{"compound": "YMnGe", "space_group": "Pnma", "method": "DFT (r2SCAN)", "elastic constant (C44) [GPa]": 75.4, "elastic constant (C55) [GPa]": 55.3, "elastic constant (C66) [GPa]": 73.8}
{"compound": "Sn(SH)I", "space_group": "C2/m", "method": "r2SCAN+rVV10", "volume [Å³/atom]": 25}